Relaxed structures from a DFT study of C on Si's site near the interface of nitrided SiO2 on the polar faces of 4H-SiC

They can include metastable forms and reference structures, such as a clean host or a free molecule. Learned potentials proposed many of the starting structures, and made any amorphous part.

A periodic cell (C167H6N26O124Si243), relaxed in HSE06:
566
Lattice="10.6704 11.089 0 -11.524 11.089 0 -0.4669 -0.38 26.8402" pbc="T T T"
C -3.662 11.676 0.633
C 7.558 11.768 0.556
C -1.447 13.927 0.619
C 3.283 7.274 0.705
C 0.197 7.92 0.703
C -9.515 13.135 0.728
C 1.645 13.126 0.746
C 2.83 18.338 0.709
C -0.246 18.991 0.68
C -0.981 2.924 0.816
C -4.768 6.501 0.757
C -5.195 17.579 0.759
C 1.199 5.04 0.884
N 8.36 8.759 0.902
N -5.725 9.521 0.926
N 5.399 9.542 0.892
N -0.562 10.926 0.894
N -4.458 14.652 0.947
C 0.753 16.11 0.85
N -0.993 22.034 0.914
N -1.864 5.801 1.044
N -2.748 8.745 0.961
N -8.671 10.219 0.967
N 2.447 10.218 0.96
N -6.571 12.434 0.961
N 4.578 12.441 0.958
N 6.66 14.674 0.992
N -7.351 15.346 0.994
N 3.755 15.347 1.004
N -2.292 16.877 0.993
Si -1.834 12.151 1.25
Si -6.1 7.812 1.31
Si 5.02 7.831 1.306
Si -1.067 9.253 1.316
Si 7.096 9.984 1.271
Si 9.294 12.203 1.323
Si 1.54 19.605 1.344
Si -1.492 20.347 1.302
Si 0.748 3.315 1.445
Si 2.932 5.497 1.439
Si -3.068 7.044 1.446
Si 1.983 8.525 1.354
Si -4.038 9.922 1.373
Si -6.99 10.726 1.401
Si 4.133 10.732 1.386
Si -9.964 11.392 1.374
Si 1.149 11.384 1.358
Si -4.901 12.954 1.362
Si 6.252 12.968 1.369
Si -7.795 13.656 1.392
Si 3.343 13.655 1.417
Si 0.305 14.369 1.36
Si -2.763 15.169 1.353
Si -5.698 15.835 1.435
Si 5.405 15.847 1.442
Si 2.489 16.567 1.437
Si -3.487 18.134 1.41
Si -2.334 4.114 1.458
Si -0.175 6.227 1.492
Si -0.611 17.303 1.468
C -6.125 7.739 3.223
C 4.986 7.752 3.214
C 1.983 8.475 3.247
C -0.983 9.214 3.227
C 7.121 10.008 3.197
C 1.138 11.442 3.249
C -1.871 12.188 3.176
C 9.248 12.203 3.226
C 0.285 14.386 3.246
C -2.699 15.134 3.246
C 1.547 19.559 3.24
C -1.409 20.304 3.215
C 0.733 3.316 3.31
C -2.278 4.065 3.322
C 2.872 5.546 3.307
C -0.131 6.267 3.34
C -3.134 7.027 3.314
C -3.996 9.983 3.255
C -6.977 10.707 3.28
C 4.132 10.71 3.268
C -9.96 11.449 3.263
C -4.841 12.92 3.251
C 6.277 12.924 3.259
C -7.83 13.662 3.281
C 3.282 13.657 3.292
C -5.678 15.891 3.301
C 5.418 15.898 3.312
C 2.431 16.622 3.301
C -0.565 17.348 3.317
C -3.552 18.12 3.28
Si 0.289 1.587 3.898
Si 2.44 3.814 3.928
Si -0.562 4.542 3.94
Si -3.554 5.303 3.943
Si 4.576 6.041 3.911
Si 1.581 6.768 3.923
Si -1.421 7.516 3.925
Si -4.422 8.255 3.901
Si 6.692 8.275 3.867
Si -7.407 8.977 3.881
Si 3.701 8.984 3.878
Si 0.71 9.717 3.882
Si -2.274 10.459 3.855
Si 8.83 10.466 3.853
Si -5.272 11.207 3.904
Si 5.841 11.209 3.891
Si -8.255 11.94 3.91
Si 2.847 11.934 3.902
Si -0.154 12.664 3.86
Si -3.135 13.413 3.868
Si 7.972 13.42 3.905
Si -6.113 14.158 3.908
Si 4.995 14.16 3.915
Si 1.998 14.888 3.902
Si -0.997 15.616 3.898
Si -3.97 16.384 3.9
Si 4.136 17.121 3.917
Si 1.144 17.849 3.911
Si -1.845 18.604 3.906
Si 0.282 20.807 3.881
C 0.292 1.593 5.788
C 2.438 3.822 5.809
C -0.558 4.554 5.816
C -3.551 5.305 5.82
C 4.574 6.047 5.797
C 1.58 6.776 5.81
C -1.42 7.521 5.807
C -4.417 8.258 5.797
C 6.689 8.266 5.773
C -7.399 8.984 5.786
C 3.704 8.987 5.782
C 0.718 9.719 5.778
C -2.271 10.463 5.758
C 8.829 10.464 5.759
C -5.263 11.211 5.797
C 5.841 11.211 5.79
C -8.245 11.948 5.8
C 2.853 11.943 5.792
C -0.142 12.677 5.76
C -3.123 13.421 5.768
C 7.978 13.423 5.795
C -6.103 14.168 5.794
C 4.998 14.167 5.799
C 2.001 14.902 5.787
C -0.988 15.636 5.784
C -3.971 16.392 5.787
C 4.139 17.13 5.801
C 1.148 17.862 5.799
C -1.845 18.61 5.791
C 0.291 20.81 5.778
Si 0.728 3.321 6.417
Si -2.272 4.067 6.416
Si 2.87 5.55 6.422
Si -0.135 6.289 6.418
Si -3.128 7.03 6.432
Si -6.118 7.762 6.429
Si 4.989 7.768 6.42
Si 2.001 8.499 6.427
Si -0.988 9.243 6.414
Si -3.979 9.981 6.411
Si 7.122 9.982 6.408
Si -6.969 10.712 6.421
Si 4.133 10.713 6.416
Si -9.952 11.444 6.405
Si 1.142 11.444 6.393
Si -1.845 12.184 6.385
Si 9.256 12.183 6.4
Si -4.826 12.935 6.415
Si 6.273 12.933 6.423
Si -7.805 13.676 6.418
Si 3.289 13.673 6.407
Si 0.293 14.404 6.396
Si -2.7 15.153 6.393
Si -5.677 15.897 6.418
Si 5.415 15.896 6.431
Si 2.434 16.631 6.412
Si -0.566 17.373 6.401
Si -3.552 18.119 6.411
Si 1.569 19.584 6.426
Si -1.415 20.331 6.412
C 0.733 3.328 8.298
C -2.274 4.08 8.286
C -5.255 4.812 8.317
C 2.876 5.555 8.3
C -0.137 6.3 8.293
C -3.12 7.034 8.32
C -6.113 7.765 8.318
C 4.989 7.768 8.312
C -9.098 8.5 8.323
C 2.002 8.503 8.324
C -0.983 9.251 8.306
C -3.976 9.985 8.303
C 7.122 9.985 8.302
C -6.964 10.717 8.316
C 4.135 10.718 8.312
C -9.944 11.444 8.284
C 1.151 11.446 8.273
C -1.841 12.184 8.265
C 9.259 12.183 8.278
C -4.823 12.944 8.304
C 6.275 12.942 8.31
C -7.795 13.685 8.295
C 3.3 13.685 8.286
C 0.302 14.415 8.279
C -2.703 15.168 8.268
C -5.679 15.903 8.308
C 2.444 16.639 8.291
C -0.566 17.386 8.279
C -3.548 18.123 8.306
C -1.409 20.339 8.305
Si -1.007 2.829 8.869
Si -3.97 3.585 8.939
Si 1.162 5.09 8.895
Si -1.832 5.797 8.938
Si -4.829 6.538 8.95
Si -2.689 8.764 8.94
Si -5.682 9.486 8.948
Si 5.416 9.486 8.947
Si -11.644 10.975 8.936
Si -0.548 10.976 8.927
Si -3.542 11.711 8.928
Si 7.556 11.709 8.934
Si -6.531 12.447 8.939
Si 4.565 12.448 8.937
Si -9.491 13.159 8.892
Si 1.603 13.159 8.879
Si -1.436 13.919 8.854
Si -4.397 14.675 8.93
Si 3.712 15.408 8.948
Si 0.731 16.175 8.881
Si -2.26 16.885 8.923
Si -5.255 17.627 8.944
Si -0.14 19.1 8.948
Si -3.115 19.852 8.936
Si -7.816 7.268 8.957
Si 3.285 7.272 8.96
Si 0.289 8.014 8.952
Si -8.672 10.225 8.958
Si 2.425 10.229 8.952
Si -7.381 15.409 8.951
C -1.012 2.835 10.716
C 1.619 13.155 10.74
C -1.439 13.924 10.701
C 0.739 16.196 10.742
C -3.959 3.597 10.831
C 1.166 5.109 10.756
C -1.825 5.801 10.837
C -4.821 6.544 10.844
C -2.682 8.779 10.831
C -5.684 9.482 10.846
C 5.413 9.48 10.848
C -11.631 10.991 10.838
C -0.535 10.99 10.83
C -3.537 11.723 10.823
C 7.561 11.721 10.83
C -6.533 12.454 10.834
C 4.564 12.454 10.831
C -9.476 13.155 10.753
C -4.387 14.687 10.825
C -2.25 16.891 10.825
C -5.248 17.632 10.841
C -3.108 19.868 10.83
C -7.819 7.267 10.863
C 3.28 7.269 10.867
C 0.28 8.015 10.859
C -8.674 10.226 10.869
C 2.423 10.228 10.863
C -7.375 15.417 10.862
C 3.72 15.417 10.857
C -0.147 19.104 10.857
Si 0.733 3.334 11.146
Si 0.305 14.423 11.133
Si -1.387 1.143 11.432
Si -2.232 4.066 11.438
Si -3.105 7.05 11.439
Si -3.978 10.001 11.448
Si -1.814 12.233 11.418
Si -4.826 12.964 11.435
Si 6.271 12.962 11.438
Si -2.657 15.156 11.424
Si -3.531 18.137 11.432
Si -5.231 4.822 11.48
Si 2.845 5.541 11.497
Si -0.122 6.278 11.494
Si 4.986 7.749 11.499
Si -6.112 7.75 11.493
Si -9.112 8.493 11.488
Si 1.983 8.496 11.487
Si -0.977 9.28 11.469
Si 7.119 9.999 11.452
Si -6.956 10.725 11.463
Si 4.14 10.726 11.46
Si -9.932 11.484 11.506
Si 1.163 11.485 11.496
Si -7.817 13.691 11.468
Si 3.277 13.69 11.459
Si -5.657 15.912 11.484
Si 2.416 16.629 11.49
Si -0.545 17.364 11.484
Si -1.403 20.37 11.473
C 0.737 3.335 12.869
C 0.312 14.424 12.857
C -1.366 1.177 13.327
C -3.092 7.071 13.304
C -3.982 10.017 13.332
C 7.112 10.015 13.338
C 4.14 10.718 13.35
C -1.791 12.267 13.31
C -4.839 12.984 13.304
C 6.257 12.981 13.306
C -2.615 15.15 13.336
C -3.516 18.156 13.297
C -2.192 4.061 13.354
C -5.185 4.841 13.395
C 2.825 5.508 13.438
C -6.126 7.727 13.412
C 4.97 7.722 13.425
C -9.125 8.489 13.374
C 1.967 8.493 13.373
C -0.978 9.32 13.374
C -6.953 10.717 13.355
C -7.829 13.711 13.381
C 3.265 13.71 13.368
C -5.612 15.929 13.404
C 2.399 16.597 13.43
C -0.546 17.346 13.441
C -1.402 20.411 13.382
C -0.131 6.261 13.45
C -9.924 11.514 13.495
C 1.168 11.515 13.485
Si 0.36 1.846 13.891
Si -2.687 2.368 13.909
Si 2.211 3.742 13.889
Si -0.373 4.39 13.897
Si -3.425 5.345 13.929
Si -7.409 8.987 13.931
Si 3.684 8.99 13.928
Si -2.283 10.561 13.919
Si 8.807 10.562 13.938
Si -5.258 11.259 13.94
Si 5.832 11.259 13.944
Si -0.068 12.937 13.878
Si -3.109 13.458 13.891
Si 1.785 14.831 13.878
Si -0.797 15.478 13.882
Si -3.847 16.429 13.92
Si -1.832 18.681 13.949
Si -1.417 7.603 13.971
Si -4.396 8.274 13.964
Si 6.705 8.269 13.966
Si -8.178 11.986 14.01
Si 2.913 11.987 13.999
Si -6.095 14.228 14.007
Si 4.999 14.23 13.993
Si -6.542 5.969 14.053
Si 4.552 5.96 14.078
Si 1.565 6.743 14.085
Si -10.367 9.752 14.071
Si 0.718 9.757 14.066
Si 1.148 17.832 14.096
C 0.73 3.306 15.183
C 0.301 14.396 15.171
H -4.387 8.277 15.444
H 6.729 8.265 15.446
O -2.698 2.212 15.545
O -3.127 5.487 15.542
O 3.478 8.963 15.548
O -3.106 13.303 15.525
O -3.533 16.553 15.53
O -7.6 8.944 15.553
O -2.508 10.749 15.555
O 8.555 10.755 15.57
O -7.851 12.067 15.63
O 3.226 12.079 15.62
O 4.543 5.654 15.72
N -1.592 7.827 15.687
N -5.187 11.518 15.682
N 5.884 11.524 15.687
O 4.127 16.781 15.693
N -1.979 18.882 15.66
N 0.729 9.461 15.816
N -6.129 14.209 15.779
N 4.959 14.222 15.759
N 0.335 20.537 15.819
N 1.623 6.824 15.86
N 1.221 17.904 15.882
Si -3.556 11.867 16.148
Si 7.509 11.87 16.175
H 0.712 3.278 16.271
Si -8.944 8.459 16.32
Si 2.12 8.465 16.28
Si -6.436 12.561 16.296
Si 4.638 12.579 16.287
H 0.28 14.368 16.258
Si -2.108 6.366 16.444
Si -2.52 17.441 16.425
O -0.739 5.486 16.714
Si -0.624 8.838 16.731
Si 4.6 15.62 16.745
O -1.159 16.571 16.744
Si -1.019 19.887 16.694
Si -6.469 15.598 16.785
Si 0.608 6.301 17.182
Si 0.198 17.376 17.203
O -4.996 5.268 17.729
O 0.023 7.723 17.729
O -3.474 12.002 17.719
O 7.537 12.017 17.749
O -5.379 16.374 17.728
O -3.313 17.957 17.703
O -0.347 18.82 17.73
O -2.877 6.818 17.762
O 2.576 8.442 17.806
O -8.454 8.493 17.846
O -1.739 20.791 17.824
O -1.256 9.772 17.905
O -6.569 12.575 17.91
O 4.475 12.619 17.899
O 3.524 15.042 17.853
O -7.454 15 17.975
Si -4.681 17.623 18.48
O 1.184 5.711 18.603
Si -4.189 6.378 18.581
O 5.886 7.839 18.572
O 0.74 16.785 18.636
O 0.34 0.637 18.786
Si -7.453 13.605 18.821
Si 3.585 13.689 18.757
O -5.029 7.716 18.917
O -8.977 13.085 18.924
O -0.253 11.893 18.967
O 2.089 13.115 18.952
O -5.128 10.429 19.092
Si -3.931 11.517 19.171
Si 7.247 11.529 19.247
Si -1.472 21.573 19.209
Si 2.413 8.928 19.319
O 1.913 10.459 19.27
O 6.034 10.455 19.277
Si -1.141 10.569 19.313
Si -8.535 8.892 19.4
O -8.95 10.455 19.452
Si -9.766 11.851 19.561
Si 1.254 11.905 19.579
Si 5.487 8.972 19.668
Si -5.47 9 19.802
O -2.636 10.826 19.824
O 8.611 10.866 19.758
O -3.595 5.741 19.932
O 3.9 8.954 19.941
Si 0.704 6.423 20.022
O -4.204 12.868 20
O -4.119 17.308 19.956
Si 0.291 17.525 20.05
O -0.924 6.232 20.107
O 1.41 7.904 20.087
O -7.058 8.825 20.061
O 7.065 12.867 20.121
O -1.357 17.48 20.124
O 1.102 18.949 20.121
O 4.24 13.867 20.216
O -6.902 13.574 20.34
O -2.764 15.175 20.309
Si -2.742 16.772 20.617
O -0.76 20.946 20.567
O -0.468 9.992 20.712
Si -2.227 5.501 20.758
O -2.064 3.88 20.889
Si -3.621 13.995 21.01
O 6.165 8.555 21.058
O -10.124 12.037 21.144
O -4.631 9.067 21.172
O 1.107 12.02 21.195
Si -3.095 2.713 21.346
O 1.215 5.716 21.394
O 0.75 16.754 21.407
Si 4.793 13.695 21.722
O -4.965 14.568 21.734
Si -10.835 10.735 21.826
Si 0.205 10.869 21.924
Si -6.325 13.688 21.854
O 6.201 14.486 21.886
O 7.691 10.386 22.142
O 5.122 12.158 22.144
O -2.598 13.343 22.055
O -2.467 6.107 22.22
O -2.928 17.015 22.2
Si 6.649 9.199 22.434
O -2.396 1.811 22.497
Si -4.19 9.575 22.639
O -3.365 10.964 22.741
O -5.858 12.341 22.652
O -0.515 0.036 22.808
O -9.706 10.037 22.763
O 3.686 14.206 22.756
O -7.513 14.278 22.756
O 1.182 9.985 22.869
O -0.863 11.569 22.903
Si 1.302 5.806 23
Si 8.592 11.396 23.007
Si 0.907 16.806 23.013
Si -2.344 12.162 23.109
O -3.346 8.369 23.235
O 7.373 8.062 23.263
O 5.417 9.809 23.272
Si -3.257 6.784 23.43
O -5.574 9.847 23.43
Si -3.773 17.61 23.425
O 1.846 4.391 23.526
O 2.348 6.941 23.463
Si 4.919 11.318 23.513
O 1.531 15.412 23.515
O 1.927 17.973 23.471
O -4.693 6.063 23.615
O -5.118 16.744 23.681
O -0.082 6.117 23.759
O 3.345 11.283 23.764
O -0.475 17.074 23.791
Si -6.076 11.298 23.874
Si 3.189 3.691 24.041
Si 2.915 14.782 24.034
O -7.656 11.232 24.104
Si -9.021 10.381 24.198
Si 2.08 10.384 24.157
O 8.203 11.089 24.566
O -2.484 12.896 24.579
O 4.606 7.317 24.674
O 3.892 15.882 24.697
O -2.866 17.631 24.741
O 4.193 4.697 24.81
Si 5.306 5.864 24.834
Si -5.754 6.031 24.819
O -2.438 6.604 24.793
O -6.558 7.437 24.793
Si -8.165 7.516 24.83
Si 3.013 7.538 24.797
O 5.723 11.947 24.79
O 2.609 9.077 24.916
O -8.689 9.015 24.963
Si -0.976 6.06 25.106
O -10.009 11.266 25.106
O -8.877 13.647 25.063
O 2.515 13.653 25.13
Si -1.43 17.045 25.095
O -0.048 2.203 25.229
O 1.232 11.292 25.177
O -0.086 13.533 25.224
O -5.302 11.7 25.324
O -2.821 2.348 25.36
O -3.543 10.3 25.406
O -1.724 15.459 25.392
O -1.166 4.485 25.483
Si 7.185 11.937 25.517
Si -1.622 13.851 25.596
Si 1.425 1.681 25.689
Si 1.255 12.811 25.723
Si -1.374 2.921 25.841
C -4.277 11.062 25.967
O 2.553 6.733 26.135
O 2.077 17.751 26.148
O -0.759 18.137 26.141
O -4.947 5.943 26.21
O -0.284 7.121 26.153
O -5.402 16.964 26.218
H 0.764 4.669 26.635
H 0.338 15.767 26.602
